[r2SCAN+rVV10] amorphous LaAlO3, reaction La-O + H2 → La-H + H-O of one molecule with one La-O bond, at one 2.79 Å bond picked for a low transition state, with the attacked La bonded to 6 O, and the leaving O to 4 La at angles of 87°, 127° and 130° to the bond, at the transition state (remark: a learned potential made the glass; the attacked bond doesn't fully break): Bader effective charge of the La being attacked = 2.11 e, partial charge (Bader) on the leaving O = -1.32 e, Bader charge of the molecule's attacking hydrogen = -0.41 e, Bader charge q(H) of the transferred atom = 0.29 e